Calculated properties

Crystal; Space group; System; Theory; Vacuum work function [eV]
Ta5Mo(010) surface; Cmmm; 13.8 Å film; DFT-HSE06; 4.9
alpha-ruthenium triiodide; R-3; two-dimensional crystal, 5 layers; rVV10; 5.4
ordered Ba2Si0.5Ge0.5(11-20) surface; R-3m; 11.1 Å film; rev-vdW-DF2; 2.5
Hf2TiSe2Te4; -; two-dimensional crystal; r²SCAN+D3(BJ)-ATM; 5.1
PtCu3; P63/mmc; (0001) surface, 10.6 Å film; DFT (LDA); 5.5
MgIr8(110) surface; I4/mmm; 11.5 Å film; r²SCAN+D3(BJ); 5.4
W8Ru(110) surface; I4/mmm; 13.3 Å film; DFT-PBEsol; 5.1
Ta3S4(0001) surface; P63/m; 6.6 Å film; DFT-PBEsol; 4.3
NbCoAl(010) surface; Pnma; 7.7 Å film; DFT-HSE06; 4.7
V3Ni2(101) surface; I4/mmm; 9.9 Å film; DFT-PBEsol; 4.4
HfNb2N(100) surface; P4/nmm; 8.1 Å film; mBEEF; 3.4
Sc5Ru4Au(110) surface; P4/mmm; 6.8 Å film; r²SCAN+SOC; 4.1
SrAg4(100) surface; I4/mmm; 6.4 Å film; DFT-PBEsol; 3.6
CaLaNiCu; Amm2; (110) surface, 7.1 Å film; DFT-HSE06; 3.0
Y3Ag2Al(110) surface; P4/mmm; 10.1 Å film; DFT-r2SCAN; 3.5
TiTa2NbC4(110) surface; P4/mmm; 11.0 Å film; DFT-r2SCAN; 3.6